Relaxed structures from a DFT study of these cases:
- the C-C pair (interstitial C) in RuAl (Pm-3m); CsCl type structure, 108-site supercell
- interstitial C in RuAl (Pm-3m); CsCl type structure, 108-site supercell

They can include metastable forms, forms that only their symmetry keeps from distorting, and reference structures, such as a clean host or a free molecule. Many lattices were held, and may come from another functional. Learned potentials proposed many of the starting structures, and made any amorphous part.

A supercell with C in place of Al (53 Al, 1 C and 54 Ru atoms), relaxed in r2SCAN:
108
Lattice="8.9484 0 8.9484 0 8.9484 8.9484 -8.9484 0 8.9484" pbc="T T T"
Ru 0 0.001 2.983
Ru 0 2.981 2.983
Al -1.509 1.491 4.491
Al 1.492 1.491 4.474
Ru -0.011 2.991 5.957
Ru 0 5.966 5.967
Ru -5.849 0.117 6.082
Ru -3.099 0.117 6.082
Ru -3.099 2.866 6.082
C -4.474 1.491 7.457
Al -1.37 1.491 7.457
Al 1.499 1.491 7.457
Al 4.474 1.491 7.457
Al -1.509 4.457 7.457
Al 1.492 4.474 7.457
Ru -5.849 0.117 8.832
Ru -3.099 0.117 8.832
Ru -5.849 2.866 8.832
Ru -3.099 2.866 8.832
Ru 0 5.966 8.947
Ru -0.011 2.991 8.957
Ru 2.978 2.988 8.954
Ru -2.974 5.954 8.957
Ru 2.974 5.977 8.957
Ru 0.011 8.94 8.957
Al -7.44 1.491 10.423
Al -1.509 1.491 10.423
Al 1.492 1.491 10.44
Al 4.474 1.491 10.432
Al 7.457 1.491 10.44
Al -4.474 4.457 10.423
Al -1.514 4.452 10.417
Al 1.486 4.479 10.445
Al 4.474 4.474 10.44
Al -1.486 7.452 10.445
Al 1.514 7.48 10.417
Al -4.474 1.491 10.561
Ru 0 0.001 11.931
Ru -5.974 2.991 11.92
Ru -2.974 2.991 11.92
Ru 0 2.981 11.931
Ru 2.974 2.991 11.943
Ru 5.974 2.991 11.943
Ru -5.964 5.966 11.931
Ru -2.984 5.966 11.931
Ru 0 5.966 11.931
Ru 2.984 5.966 11.931
Ru 5.964 5.966 11.931
Ru -2.974 8.94 11.943
Ru 2.974 8.94 11.92
Al 4.474 1.491 13.301
Al -4.474 1.491 13.43
Al -1.492 1.491 13.423
Al 1.509 1.491 13.44
Al -7.462 4.479 13.417
Al -4.474 4.474 13.423
Al -1.486 4.479 13.417
Al 1.514 4.452 13.445
Al 4.474 4.457 13.44
Al 7.434 4.452 13.445
Al -4.474 7.474 13.44
Al -1.514 7.48 13.445
Al 1.486 7.452 13.417
Al 4.474 7.457 13.423
Ru -5.971 2.988 14.909
Ru -2.978 2.988 14.909
Ru 0.011 2.991 14.905
Ru -5.974 5.977 14.905
Ru -2.974 5.977 14.905
Ru 0 5.966 14.915
Ru 2.974 5.954 14.905
Ru 5.974 5.954 14.905
Ru -0.011 8.94 14.905
Ru 2.978 8.943 14.909
Ru 3.099 2.866 15.031
Al -1.499 1.491 16.405
Al 1.37 1.491 16.405
Al -4.474 4.467 16.405
Al -1.492 4.474 16.405
Al 1.509 4.457 16.405
Al 4.474 4.596 16.405
Al -4.474 7.336 16.405
Al -7.44 7.474 16.405
Al -1.509 7.474 16.405
Al 1.492 7.457 16.405
Al 4.474 7.465 16.405
Al 7.457 7.457 16.405
Ru -2.978 2.988 17.902
Ru 0.011 2.991 17.905
Ru -2.974 5.977 17.905
Ru 0 5.966 17.895
Ru 2.974 5.954 17.905
Ru -0.011 8.94 17.905
Ru 2.978 8.943 17.902
Ru 5.971 8.943 17.902
Al -1.486 4.479 19.393
Al 1.514 4.452 19.366
Al -4.474 7.474 19.371
Al -1.514 7.48 19.366
Al 1.486 7.452 19.393
Al 4.474 7.457 19.388
Ru 0 5.966 20.88
Ru -2.974 8.94 20.868
Ru 2.974 8.94 20.891
Al -1.486 7.452 22.366
Al 1.514 7.48 22.394
Ru -2.978 8.943 23.857
Ru 0.011 8.94 23.854

A supercell with C in place of Al (53 Al, 1 C and 54 Ru atoms), relaxed in r2SCAN:
108
Lattice="8.9484 0 8.9484 0 8.9484 8.9484 -8.9484 0 8.9484" pbc="T T T"
Ru -2.982 0 3.011
Ru 0 0.008 2.983
Ru 0 2.978 2.983
Al -1.505 1.507 4.487
Al 1.491 1.481 4.474
Ru -0.028 0 5.965
Ru -5.886 0.051 6.045
Ru -3.062 0.051 6.045
Ru -0.004 2.987 5.962
Ru 2.976 2.974 5.959
C -4.474 0.344 7.457
Al -1.46 1.516 7.457
Al 1.486 1.488 7.457
Al 4.474 1.495 7.457
Al -1.488 4.484 7.457
Al 1.49 4.466 7.457
Ru -8.92 0 8.949
Ru -0.028 0 8.949
Ru -5.886 0.051 8.869
Ru -3.062 0.051 8.869
Ru -3.025 2.986 8.906
Ru -0.004 2.987 8.952
Ru 2.976 2.974 8.955
Ru 5.972 2.974 8.955
Ru 2.961 5.947 8.971
Ru -2.977 5.976 8.954
Ru -0.002 5.966 8.953
Al -7.444 1.507 10.427
Al -1.505 1.507 10.427
Al 1.491 1.481 10.44
Al 4.474 1.488 10.445
Al 7.457 1.481 10.44
Al -4.474 4.484 10.443
Al -1.507 4.461 10.424
Al 1.482 4.465 10.45
Al 4.474 4.466 10.442
Al -1.485 7.467 10.446
Al 1.492 7.461 10.439
Al -4.474 1.516 10.471
Ru -5.966 0 11.903
Ru -2.982 0 11.903
Ru 0 0.008 11.931
Ru -5.969 2.987 11.928
Ru -2.979 2.987 11.928
Ru 0 2.978 11.931
Ru 2.979 2.987 11.935
Ru 5.969 2.987 11.935
Ru -2.978 5.966 11.929
Ru 0 5.961 11.931
Ru 2.978 5.966 11.933
Ru 2.982 0 11.959
Al -4.474 1.488 13.418
Al -1.491 1.481 13.422
Al 1.505 1.507 13.436
Al 4.474 1.516 13.391
Al -7.467 4.465 13.413
Al -4.474 4.466 13.421
Al -1.482 4.465 13.413
Al 1.507 4.461 13.438
Al 4.474 4.484 13.419
Al 7.441 4.461 13.438
Al -4.474 7.447 13.423
Al -1.492 7.461 13.423
Al 1.485 7.467 13.416
Al 4.474 7.465 13.413
Ru 0.028 0 14.913
Ru -2.976 2.974 14.907
Ru 0.004 2.987 14.91
Ru -5.988 5.947 14.892
Ru -2.961 5.947 14.892
Ru 0.002 5.966 14.909
Ru 2.977 5.976 14.908
Ru 5.971 5.976 14.908
Ru 2.98 8.944 14.911
Ru 5.968 8.944 14.911
Ru 3.025 2.986 14.956
Ru 5.924 2.986 14.956
Al -1.486 1.488 16.405
Al 1.46 1.516 16.405
Al -4.474 4.442 16.405
Al -1.49 4.466 16.405
Al 1.488 4.484 16.405
Al 4.474 4.525 16.405
Al -4.474 7.195 16.405
Al -7.456 7.447 16.405
Al -1.492 7.447 16.405
Al 1.481 7.465 16.405
Al 4.474 7.462 16.405
Al 7.467 7.465 16.405
Ru 0.004 2.987 17.901
Ru 3.025 2.986 17.855
Ru -2.961 5.947 17.919
Ru 0.002 5.966 17.902
Ru 2.977 5.976 17.903
Ru 2.98 8.944 17.899
Ru 5.968 8.944 17.899
Al -1.482 4.465 19.398
Al 1.507 4.461 19.372
Al -4.474 7.447 19.388
Al -1.492 7.461 19.388
Al 1.485 7.467 19.395
Al 4.474 7.465 19.398
Ru -2.978 5.966 20.882
Ru 0 5.961 20.88
Ru 2.978 5.966 20.878
Al -1.485 7.467 22.365
Al 1.492 7.461 22.372
Ru -0.002 5.966 23.858

A supercell with C in place of Ru (54 Al, 1 C and 53 Ru atoms), relaxed in r2SCAN:
108
Lattice="8.9484 0 8.9484 0 8.9484 8.9484 -8.9484 0 8.9484" pbc="T T T"
Ru -3.003 0 3.003
Ru 0.003 0 2.986
Al -1.493 1.496 4.469
Al 1.495 1.488 4.478
C -5.966 0 5.966
Ru -2.997 0 5.966
Ru -0.015 0 5.966
Ru 2.983 0 5.966
Ru -3.003 2.962 5.966
Ru 0.003 2.98 5.966
Al -1.491 4.474 7.446
Al -4.474 1.492 7.458
Al -1.493 1.496 7.462
Al 1.495 1.488 7.453
Al 4.471 1.488 7.453
Al 1.487 4.476 7.462
Ru -8.928 0 8.928
Ru -5.966 0 8.934
Ru -3.003 0 8.928
Ru 0.003 0 8.946
Ru 5.963 0 8.946
Ru -5.966 2.962 8.928
Ru -0.001 2.984 8.95
Ru 2.983 2.98 8.946
Ru 5.967 2.984 8.95
Ru -2.981 5.964 8.95
Ru 2.983 0 8.963
Ru -2.978 2.988 8.953
Ru -0.005 5.961 8.953
Al -7.462 1.496 10.438
Al -4.469 1.496 10.438
Al -1.491 1.48 10.44
Al 1.487 1.496 10.441
Al 4.479 1.496 10.441
Al 7.457 1.48 10.44
Al -4.485 4.474 10.44
Al -1.491 4.474 10.44
Al 1.503 4.474 10.44
Al 4.463 4.474 10.44
Al -1.491 7.468 10.44
Al 1.487 7.452 10.438
Ru -5.966 0 11.916
Ru -2.986 0 11.934
Ru 2.983 0 11.945
Ru -5.966 2.98 11.934
Ru -2.981 2.984 11.93
Ru -0.005 2.988 11.927
Ru 5.97 2.988 11.927
Ru 8.947 2.984 11.93
Ru -2.978 5.961 11.927
Ru -0.001 5.964 11.93
Ru 2.983 5.968 11.934
Ru 5.967 5.964 11.93
Ru 0.02 0 11.952
Ru 2.983 2.962 11.952
Ru -5.966 5.986 11.952
Al -4.478 1.488 13.426
Al -1.49 1.496 13.418
Al 1.491 1.492 13.422
Al 4.475 1.492 13.422
Al -7.462 4.476 13.418
Al -4.469 4.476 13.418
Al -1.491 4.474 13.434
Al 1.487 4.473 13.418
Al 4.479 4.473 13.418
Al 7.457 4.474 13.434
Al -4.474 7.456 13.422
Al -1.493 7.452 13.418
Al 1.495 7.461 13.426
Al 4.471 7.461 13.426
Ru -2.968 0 14.914
Ru 0.014 0 14.914
Ru -5.966 2.998 14.914
Ru -2.986 2.98 14.914
Ru 0.02 2.962 14.914
Ru 2.983 2.969 14.914
Ru -8.928 5.986 14.914
Ru -5.966 5.98 14.914
Ru -3.003 5.986 14.914
Ru 0.003 5.968 14.914
Ru 2.983 5.951 14.914
Ru 5.963 5.968 14.914
Al -1.49 1.496 16.41
Al 1.491 1.492 16.406
Al -4.469 4.476 16.41
Al -1.491 4.474 16.394
Al 1.487 4.473 16.41
Al 4.479 4.473 16.41
Al -7.458 7.456 16.406
Al -4.474 7.456 16.406
Al -1.493 7.452 16.41
Al 1.495 7.461 16.402
Al 4.471 7.461 16.402
Al 7.458 7.452 16.41
Ru -0.005 2.988 17.902
Ru -5.966 5.986 17.876
Ru -2.978 5.961 17.902
Ru -0.001 5.964 17.898
Ru 2.983 5.968 17.894
Al -1.491 4.474 19.388
Al 1.503 4.474 19.388
Al -4.469 7.452 19.387
Al -1.491 7.468 19.388
Al 1.487 7.452 19.39
Al 4.479 7.452 19.39
Ru -0.005 5.961 20.875
Al -1.49 7.452 22.366
Al 1.491 7.456 22.37

A supercell with C in place of Ru (54 Al, 1 C and 53 Ru atoms), relaxed in r2SCAN:
108
Lattice="8.9484 0 8.9484 0 8.9484 8.9484 -8.9484 0 8.9484" pbc="T T T"
Ru 0.022 0.006 2.974
Al -1.468 1.514 4.462
Al 1.504 1.495 4.478
Ru -2.887 0.047 6.013
Ru 0.022 0.004 5.969
Ru 2.983 -0.001 5.965
Ru 5.944 0.004 5.969
Ru -2.993 2.968 5.972
Ru 0.009 2.981 5.969
Ru -0.038 5.943 6.002
Al -4.475 1.495 7.46
Al -1.455 1.524 7.49
Al 1.519 1.49 7.456
Al 4.447 1.49 7.456
Al -1.506 4.455 7.464
Al 1.487 4.472 7.463
Ru -2.993 0.006 8.934
Ru 0.009 0.003 8.947
Ru 5.957 0.003 8.947
Ru -5.966 2.97 8.936
Ru -2.987 2.982 8.948
Ru 2.983 2.982 8.948
Ru -2.983 5.958 8.945
Ru 0.016 2.987 8.953
Ru 5.949 2.987 8.953
Ru 0 5.957 8.952
Al -7.444 1.497 10.435
Al -4.487 1.497 10.435
Al -1.506 1.499 10.42
Al 1.487 1.497 10.437
Al 4.479 1.497 10.437
Al 7.472 1.499 10.42
Al -4.46 4.457 10.422
Al -1.475 4.457 10.423
Al 1.524 4.471 10.436
Al 4.442 4.471 10.436
Al -1.475 7.466 10.427
Al 1.496 7.45 10.424
Ru -3.005 0.006 11.923
Ru -0.038 0.036 11.909
Ru 6.003 0.036 11.909
Ru -5.966 3.013 11.94
Ru -2.983 2.98 11.924
Ru 0 2.987 11.923
Ru 5.965 2.987 11.923
Ru -2.931 5.932 11.897
Ru -5.966 5.966 11.931
Ru 0.019 5.956 11.921
Ru 2.983 5.96 11.926
Ru 5.947 5.956 11.921
Ru 2.983 2.92 11.955
C -5.966 7.355 13.321
Al -4.487 1.495 13.426
Al -1.515 1.514 13.41
Al 1.449 1.483 13.436
Al 4.516 1.483 13.436
Al -7.503 4.47 13.417
Al -4.428 4.47 13.417
Al -1.475 4.462 13.432
Al 1.496 4.458 13.416
Al 4.469 4.458 13.416
Al 7.441 4.462 13.432
Al -1.418 7.449 13.414
Al 1.504 7.459 13.425
Al 4.462 7.459 13.425
Al -4.053 7.487 13.452
Ru -5.966 6.108 14.803
Ru -5.966 3.029 14.902
Ru -2.992 2.981 14.918
Ru 0.01 2.968 14.92
Ru 2.983 2.956 14.908
Ru 0.022 5.957 14.92
Ru 2.983 5.957 14.912
Ru 5.944 5.957 14.92
Ru -0.096 0.047 14.961
Ru -2.945 5.943 14.95
Al -1.528 1.524 16.438
Al 1.492 1.495 16.409
Al -4.47 4.472 16.411
Al -1.476 4.455 16.413
Al 1.505 4.469 16.411
Al 4.461 4.469 16.411
Al -1.468 7.444 16.428
Al 7.433 7.444 16.428
Al -7.499 7.47 16.397
Al -4.432 7.47 16.397
Al 1.504 7.461 16.409
Al 4.461 7.461 16.409
Ru -5.966 5.99 17.834
Ru 0.01 0.006 17.882
Ru 0.004 2.982 17.896
Ru -2.983 5.957 17.901
Ru 0 5.958 17.894
Ru 2.983 5.974 17.928
Ru -5.966 8.942 17.87
Ru 2.983 8.937 17.943
Al -1.508 4.457 19.371
Al 1.477 4.457 19.371
Al -4.479 7.45 19.372
Al -1.508 7.466 19.376
Al 1.445 7.452 19.384
Al 4.521 7.452 19.384
Ru -0.052 5.932 20.846
Ru 0 2.98 20.872
Ru -5.966 8.946 20.871
Ru 2.983 8.837 21.022
Al -1.565 7.449 22.363
Al 1.07 7.487 22.401

A supercell with interstitial C (54 Al, 1 C and 54 Ru atoms), relaxed in r2SCAN:
109
Lattice="8.9484 0 8.9484 0 8.9484 8.9484 -8.9484 0 8.9484" pbc="T T T"
Ru 0 0 0
Ru -3.043 0 3.043
Ru -0.034 0 2.988
Ru 2.983 0 2.983
C -4.474 0 4.474
Al -1.486 1.528 4.474
Al 1.481 1.482 4.474
Ru -5.906 0 5.906
Ru -3.043 0 5.906
Ru -0.034 0 5.96
Ru 2.983 0 5.966
Ru 5.966 0 5.966
Ru -2.945 3.036 6.003
Ru 0.001 2.981 5.971
Ru 2.973 2.964 5.975
Ru -0.001 5.967 5.971
Al -4.474 1.528 7.463
Al -1.489 1.493 7.46
Al 1.489 1.471 7.459
Al 4.474 1.482 7.467
Al -1.47 4.493 7.478
Al 1.47 4.456 7.478
Ru -5.96 0 8.914
Ru -2.988 0 8.914
Ru 0 0 8.948
Ru -2.978 2.981 8.949
Ru 0 2.968 8.948
Ru 2.978 2.981 8.948
Ru -2.978 5.967 8.948
Ru 0 5.98 8.948
Ru 2.978 5.967 8.949
Ru 2.988 0 8.982
Ru 5.96 0 8.982
Al -7.459 1.471 10.438
Al -4.474 1.482 10.429
Al -1.489 1.471 10.438
Al 1.489 1.493 10.437
Al 4.474 1.528 10.434
Al 7.46 1.493 10.437
Al -4.474 4.457 10.427
Al -1.47 4.456 10.419
Al 1.47 4.493 10.419
Al 4.474 4.492 10.427
Al -1.489 7.456 10.437
Al 1.489 7.478 10.438
Ru -2.983 0 11.931
Ru 0.034 0 11.937
Ru -5.975 2.964 11.922
Ru -2.973 2.964 11.922
Ru -0.001 2.981 11.926
Ru 2.945 3.036 11.894
Ru 6.003 3.036 11.894
Ru -2.945 5.912 11.894
Ru 0.001 5.967 11.926
Ru 2.973 5.984 11.922
Ru 3.043 0 11.991
Al -4.474 1.492 13.423
Al -1.481 1.482 13.423
Al 1.486 1.528 13.423
Al 4.474 1.926 13.423
Al -4.474 4.398 13.423
Al -7.47 4.457 13.423
Al -1.479 4.457 13.423
Al 1.479 4.492 13.423
Al 7.47 4.492 13.423
Al 4.474 4.551 13.423
Al -4.474 7.023 13.423
Al -1.486 7.421 13.423
Al 1.481 7.466 13.423
Al 4.474 7.457 13.423
Ru 0.034 0 14.908
Ru -2.973 2.964 14.924
Ru -0.001 2.981 14.919
Ru 0.001 5.967 14.919
Ru 2.973 5.984 14.924
Ru 5.975 5.984 14.924
Ru 2.945 3.036 14.952
Ru -6.003 5.912 14.952
Ru -2.945 5.912 14.952
Al -1.489 1.471 16.408
Al 1.489 1.493 16.408
Al -4.474 4.457 16.418
Al -1.47 4.456 16.427
Al 1.47 4.493 16.427
Al 4.474 4.492 16.418
Al -4.474 7.421 16.411
Al -7.46 7.456 16.408
Al -1.489 7.456 16.408
Al 1.489 7.478 16.408
Al 4.474 7.466 16.416
Al 7.459 7.478 16.408
Ru -2.978 2.981 17.896
Ru 0 2.968 17.897
Ru 2.978 2.981 17.898
Ru -2.978 5.967 17.898
Ru 0 5.98 17.897
Ru 2.978 5.967 17.896
Al -1.47 4.493 19.367
Al 1.47 4.456 19.367
Al 4.474 7.421 19.383
Al -4.474 7.466 19.378
Al -1.489 7.478 19.386
Al 1.489 7.456 19.386
Ru 2.945 5.912 20.842
Ru 0.001 2.981 20.875
Ru -2.973 5.984 20.87
Ru -0.001 5.967 20.875
Al 1.486 7.421 22.371
Al -1.481 7.466 22.371

A supercell with interstitial C (54 Al, 1 C and 54 Ru atoms), relaxed in r2SCAN:
109
Lattice="8.9484 0 8.9484 0 8.9484 8.9484 -8.9484 0 8.9484" pbc="T T T"
Ru -0.018 0 2.967
Ru 2.976 0 2.993
C -2.983 0 4.474
Al 1.479 1.486 4.474
Al -1.43 1.553 4.474
Ru -5.947 0 5.982
Ru -0.018 0 5.982
Ru 2.976 0 5.956
Ru -2.983 2.965 5.982
Ru 0.013 2.996 5.97
Ru -2.983 0 6.252
Al 4.461 1.504 7.44
Al 1.491 4.474 7.442
Al 1.486 1.488 7.456
Al -4.54 1.557 7.517
Al -1.425 1.557 7.517
Al -1.495 4.469 7.456
Ru 2.983 0 8.926
Ru 5.966 0 8.895
Ru 2.966 3 8.928
Ru 0.017 5.949 8.928
Ru -5.965 0 8.97
Ru -2.983 0 9.002
Ru 0 0 8.97
Ru -2.983 2.983 8.97
Ru 0.017 3 8.969
Ru 2.966 5.949 8.969
Al -7.462 1.488 10.441
Al 1.497 1.488 10.441
Al 4.408 1.557 10.38
Al 7.523 1.557 10.38
Al -4.471 4.479 10.441
Al -1.495 4.479 10.441
Al 4.478 4.469 10.441
Al -1.425 7.391 10.38
Al 1.486 7.46 10.441
Al -4.487 1.504 10.457
Al -1.478 1.504 10.457
Al 1.491 4.474 10.454
Ru 5.966 0 11.645
Ru -2.983 0 11.941
Ru 0.006 0 11.941
Ru 3.001 0 11.915
Ru -5.965 2.982 11.941
Ru -2.983 2.989 11.941
Ru 0 2.982 11.941
Ru 2.97 2.996 11.927
Ru 5.966 2.965 11.915
Ru -2.983 5.984 11.915
Ru 0.013 5.952 11.927
Ru 2.983 5.966 11.941
Ru 5.966 5.959 11.941
Al -4.474 1.491 13.423
Al -1.492 1.491 13.423
Al 1.504 1.486 13.423
Al 4.413 1.553 13.423
Al -7.457 4.474 13.423
Al -4.469 4.487 13.423
Al -1.497 4.487 13.423
Al 1.491 4.474 13.423
Al 4.48 4.462 13.423
Al 7.452 4.462 13.423
Al -4.536 7.395 13.423
Al -1.43 7.395 13.423
Al 1.479 7.462 13.423
Al 4.474 7.457 13.423
Ru -2.983 0 14.904
Ru 0.006 0 14.904
Ru -5.965 2.982 14.905
Ru -2.983 2.989 14.904
Ru 0 2.982 14.905
Ru 2.97 2.996 14.919
Ru -5.979 5.952 14.919
Ru -2.983 5.984 14.93
Ru 0.013 5.952 14.919
Ru 2.983 5.966 14.905
Ru 5.966 5.959 14.904
Al -1.478 1.504 16.388
Al 1.497 1.488 16.404
Al -4.471 4.479 16.404
Al -1.495 4.479 16.404
Al 1.491 4.474 16.391
Al 4.478 4.469 16.404
Al 4.461 7.444 16.388
Al 7.47 7.444 16.388
Al -7.452 7.46 16.404
Al 1.486 7.46 16.404
Al -4.54 7.391 16.466
Al -1.425 7.391 16.466
Ru 0 0 17.875
Ru -2.983 2.983 17.875
Ru 0.017 3 17.876
Ru 2.966 3 17.917
Ru 0.017 5.949 17.917
Ru 2.966 5.949 17.876
Ru -2.983 5.966 17.919
Ru 5.966 5.966 17.875
Al 4.408 7.391 19.328
Al -1.495 4.469 19.389
Al 1.491 4.474 19.403
Al -4.487 7.444 19.405
Al -1.478 7.444 19.405
Al 1.497 7.46 19.389
Ru 0.013 2.996 20.875
Ru 0 5.966 20.889
Ru 2.97 5.952 20.875
Al -1.492 7.457 22.371
Al 1.504 7.462 22.371
Ru 0 5.966 23.853

A supercell with interstitial C and interstitial C (54 Al, 2 C and 54 Ru atoms), relaxed in r2SCAN:
110
Lattice="8.9484 0 8.9484 0 8.9484 8.9484 -8.9484 0 8.9484" pbc="T T T"
Al -1.233 1.489 4.474
Al 1.524 1.482 4.474
Ru 0.027 2.991 5.978
Ru 2.994 2.972 5.973
Al -1.492 4.46 7.441
Al -4.506 1.523 7.483
Al -1.451 1.499 7.465
Al 1.504 1.475 7.464
Al 4.483 1.483 7.474
Al 1.493 4.472 7.457
Ru -2.977 2.971 8.925
Ru 0 2.974 8.938
Ru 2.973 2.992 8.936
Ru -2.974 5.958 8.939
Ru -0.011 5.976 8.901
Ru 5.972 2.971 8.972
Al -7.444 1.475 10.433
Al -4.465 1.483 10.423
Al -1.495 1.473 10.428
Al 1.477 1.466 10.424
Al 4.442 1.523 10.414
Al 7.497 1.499 10.432
Al -4.457 4.461 10.433
Al -1.492 4.463 10.411
Al 1.421 4.545 10.356
Al 4.5 4.489 10.424
Al -1.445 7.411 10.403
Al 1.503 7.458 10.411
Ru 2.84 3.126 11.79
Ru -8.921 2.991 11.918
Ru -5.955 2.972 11.924
Ru -2.975 2.969 11.923
Ru -0.02 2.994 11.91
Ru -5.974 5.938 11.918
Ru -2.953 5.941 11.911
Ru 5.973 5.95 11.933
Ru 0.006 5.959 11.915
Ru 2.972 5.986 11.91
Ru -2.921 8.886 11.91
Ru 0.024 8.919 11.911
Ru 3.055 0.036 11.975
Ru 5.929 2.911 11.975
C 4.639 0.257 13.423
C 5.709 1.327 13.423
Al -4.47 1.487 13.423
Al -1.487 1.483 13.423
Al 1.394 1.519 13.423
Al 3.931 2.035 13.423
Al -4.465 4.441 13.423
Al -7.449 4.466 13.423
Al -1.487 4.465 13.423
Al 1.446 4.519 13.423
Al 7.463 4.457 13.423
Al 4.446 4.572 13.423
Al -4.472 7.198 13.423
Al -1.425 7.39 13.423
Al 1.5 7.453 13.423
Al 4.482 7.453 13.423
Ru 3.055 0.036 14.87
Ru 5.929 2.911 14.87
Ru -2.975 2.969 14.922
Ru -0.02 2.994 14.935
Ru -5.974 5.938 14.927
Ru -2.953 5.941 14.934
Ru 5.973 5.95 14.913
Ru 0.006 5.959 14.931
Ru 2.972 5.986 14.935
Ru -2.921 8.886 14.936
Ru 0.024 8.919 14.934
Ru 2.997 8.94 14.922
Ru 5.968 8.946 14.916
Ru 2.84 3.126 15.055
Al -1.495 1.473 16.417
Al 1.477 1.466 16.421
Al -4.457 4.461 16.412
Al -1.492 4.463 16.434
Al 4.5 4.489 16.421
Al -4.482 7.417 16.413
Al -1.445 7.411 16.442
Al -7.443 7.458 16.39
Al 1.503 7.458 16.434
Al 4.493 7.46 16.417
Al 7.442 7.472 16.396
Al 1.421 4.545 16.49
Ru -2.977 8.943 17.847
Ru 0 2.974 17.907
Ru 2.973 2.992 17.91
Ru -5.957 5.966 17.887
Ru -2.974 5.958 17.906
Ru -0.011 5.976 17.944
Ru 2.992 5.966 17.907
Ru -8.941 8.94 17.887
Ru -5.954 8.942 17.873
Ru 0.008 8.94 17.906
Ru 2.994 8.942 17.921
Ru 5.971 8.943 17.947
Al -1.492 4.46 19.404
Al 1.493 4.472 19.388
Al 4.466 7.417 19.38
Al -4.456 7.46 19.377
Al -1.506 7.472 19.397
Al 1.506 7.458 19.404
Ru 0 5.965 20.888
Ru -5.951 8.94 20.871
Ru -2.981 8.946 20.877
Ru 0.016 8.941 20.881
Al -1.492 7.457 22.371
Al 1.509 7.451 22.371
Ru 0 5.965 23.854
Ru 0.016 8.941 23.861

A supercell with interstitial C and interstitial C (54 Al, 2 C and 54 Ru atoms), relaxed in r2SCAN:
110
Lattice="8.9484 0 8.9484 0 8.9484 8.9484 -8.9484 0 8.9484" pbc="T T T"
Ru -0.043 0 2.982
C -4.438 0 4.474
Al -1.487 1.523 4.474
Al 1.475 1.474 4.474
Ru -3.074 0 5.909
Ru -0.043 0 5.966
Ru 2.983 0 5.969
Ru 2.983 2.944 5.98
Ru -2.946 3.026 6.006
Ru -0.006 2.967 5.98
Ru -0.037 5.922 6.006
Al -4.475 1.533 7.469
Al -1.485 1.483 7.469
Al 1.489 1.462 7.468
Al 4.477 1.462 7.468
Al 1.472 4.441 7.484
Al -1.491 4.474 7.497
Ru -5.966 0 8.884
Ru -2.987 0 8.911
Ru -2.981 2.971 8.948
Ru -0.002 2.971 8.949
Ru 2.983 2.984 8.943
Ru 5.967 2.971 8.949
Ru -0.002 5.977 8.948
Ru 0.004 0 8.986
Ru 2.983 0 9.013
Ru 5.961 0 8.986
Ru -5.966 2.984 8.954
Ru 2.983 5.964 8.954
Al -7.46 1.462 10.429
Al -4.471 1.462 10.429
Al -1.498 1.483 10.428
Al 1.492 1.533 10.427
Al 4.474 1.533 10.427
Al 7.464 1.483 10.428
Al -4.454 4.441 10.412
Al -1.491 4.474 10.4
Al 1.472 4.508 10.412
Al 4.494 4.508 10.412
Al -1.485 7.465 10.428
Al 1.489 7.486 10.429
Ru -5.966 0 11.928
Ru -2.939 0 11.93
Ru -5.966 2.944 11.917
Ru -2.976 2.967 11.917
Ru -0.037 3.026 11.891
Ru 6.002 3.026 11.891
Ru 8.942 2.967 11.917
Ru 2.983 3.083 11.869
Ru -5.966 5.865 11.869
Ru -2.946 5.922 11.891
Ru -0.006 5.981 11.917
Ru 2.983 6.005 11.917
Ru 0.091 0 11.988
Ru 2.983 0 12.011
Ru 5.875 0 11.988
C 1.455 0 13.423
Al -4.458 1.474 13.423
Al -1.495 1.523 13.423
Al 1.498 1.934 13.423
Al 4.468 1.934 13.423
Al -7.47 4.384 13.423
Al -4.461 4.384 13.423
Al -1.491 4.474 13.423
Al 7.457 4.474 13.423
Al 1.478 4.565 13.423
Al 4.487 4.565 13.423
Al -4.48 7.015 13.423
Al -1.487 7.425 13.423
Al 1.475 7.474 13.423
Al 4.49 7.474 13.423
Ru 2.983 0 14.834
Ru -2.939 0 14.915
Ru 0.091 0 14.857
Ru -2.976 2.967 14.928
Ru -0.006 5.981 14.928
Ru 2.983 6.005 14.928
Ru 5.972 5.981 14.928
Ru -0.037 3.026 14.954
Ru 2.983 3.083 14.976
Ru -5.966 5.865 14.976
Ru -2.946 5.922 14.954
Al -1.498 1.483 16.418
Al 1.492 1.533 16.418
Al -4.454 4.441 16.433
Al -1.491 4.474 16.446
Al 1.472 4.508 16.433
Al 4.494 4.508 16.433
Al -7.456 7.415 16.418
Al -4.475 7.415 16.418
Al -1.485 7.465 16.418
Al 1.489 7.486 16.417
Al 4.477 7.486 16.417
Al 7.45 7.465 16.418
Ru 0.004 0 17.859
Ru -0.002 2.971 17.896
Ru -2.981 5.977 17.896
Ru -0.002 5.977 17.897
Ru 2.983 5.964 17.891
Ru 5.967 5.977 17.897
Al -1.491 4.474 19.348
Al 1.472 4.441 19.361
Al 1.492 7.415 19.376
Al 4.474 7.415 19.376
Al -4.471 7.486 19.377
Al -1.498 7.465 19.376
Ru -0.037 5.922 20.839
Ru -2.976 5.981 20.866
Al 1.498 7.015 22.371
Al -1.495 7.425 22.371
